DFT results

Compound, System, Method, Remark, Highest-frequency Γ mode without LO–TO splitting [cm-1]
rosiaite (lead metaantimonate), biaxially strained by +0.8% in the (10-10) plane, DFT-PBEsol, without LO-TO splitting, 626